First-principles data

substitutional Zn on the Si site at the (112)[1-10] symmetric tilt grain boundary of C11b MoSi2, 1.22 solute atoms per nm² | RPBE (remark: not checked against measurements) | lowest segregation energy relative to the same kind of site in bulk MoSi2 (negative if bound) -0.18 eV